Simulation summary

With rVV10, we obtain for AuTlI₃Br (Cc) a G_Hill of 5.57 GPa, a VRH-averaged elastic modulus E of 15.06 GPa, an ω_max(Γ) of the simulation cell of 189.8 1/cm, a ΔE_mix vs. C2/m AuTlBr₄ and C2/m AuTlI₄ of 1.050 meV per atom, a Poisson's ratio (Hill) of 0.353 and a longitudinal wave velocity of the polycrystalline aggregate of 1.980 km/s. With DFT-LDA, we obtain for CaAg2GeS4 (I222) a G_Hill of 15.00 GPa, a VRH-averaged elastic modulus E of 41.49 GPa, a Poisson's ratio (Hill) of 0.383, a longitudinal wave velocity of the polycrystalline aggregate of 4.109 km/s, a transverse sound velocity v_t of the polycrystalline aggregate of 1.792 km/s and a θ_D from elastic constants of 220.9 K. With PET-OMat-S (machine-learned potential), we obtain for Mn₃Si₄ (I4/mmm) a G_Hill of 93.86 GPa, a VRH-averaged elastic modulus E of 246.8 GPa, an elastic stiffness constant C11 of 363.6 GPa, an elastic stiffness constant C12 of 175.8 GPa, an elastic stiffness constant C13 of 128.9 GPa and an elastic stiffness constant C33 of 406.2 GPa. Calculations on AgHg₂GaSe₂S₂ (Fmm2) with PET-OMAD-S (machine-learned potential) yield a G_Hill of 16.36 GPa, a VRH-averaged elastic modulus E of 44.81 GPa, an ω_max(Γ) of the simulation cell of 311.7 1/cm, a ΔE_mix vs. I4̄2m AgHg₂GaSe₄ and I4̄2m AgHg₂GaS₄ of 5.208 meV per atom, a Poisson's ratio (Hill) of 0.370 and a longitudinal wave velocity of the polycrystalline aggregate of 3.430 km/s. Calculations on MgNb₂B₆ (P6/mmm) with PET-OMat-S (machine-learned potential) yield a G_Hill of 190.1 GPa, a VRH-averaged elastic modulus E of 441.6 GPa, an elastic stiffness constant C11 of 506.9 GPa, an elastic stiffness constant C12 of 54.91 GPa, an elastic stiffness constant C13 of 123.5 GPa and an elastic stiffness constant C33 of 350.8 GPa. With PET-MAD-S 1.6 (machine-learned potential), we obtain for Fr₂NaGaCl₆ (Fm3̄m) a G_Hill of 14.72 GPa, a VRH-averaged elastic modulus E of 37.06 GPa, an elastic stiffness constant C11 of 44.09 GPa, an elastic stiffness constant C12 of 16.35 GPa, an elastic stiffness constant C44 of 15.32 GPa and an ω_max(Γ) of the simulation cell of 277.6 1/cm. With HSE06 hybrid DFT, we obtain for VAu (P2/m) a G_Hill of 69.41 GPa, a VRH-averaged elastic modulus E of 185.8 GPa, a Poisson's ratio (Hill) of 0.339, a longitudinal wave velocity of the polycrystalline aggregate of 4.557 km/s, a transverse sound velocity v_t of the polycrystalline aggregate of 2.252 km/s and a θ_D from elastic constants of 304.9 K. With PET-MAD-S 1.6 (machine-learned potential), we obtain for Sr₃AsClBr₂ (P4/mmm) a G_Hill of 20.25 GPa, a VRH-averaged elastic modulus E of 50.10 GPa, an elastic stiffness constant C11 of 80.54 GPa, an elastic stiffness constant C12 of 9.08 GPa, an elastic stiffness constant C13 of 7.62 GPa and an elastic stiffness constant C33 of 76.17 GPa.